Within LDA (VWN), Rh6SnPb (space group Cmmm) (remark: doubtful: it includes the strain energy of another functional's geometry) is found to have a mixing energy relative to Rh3Sn and Rh3Pb in the I4/mmm structure of 1.955 meV atom⁻¹.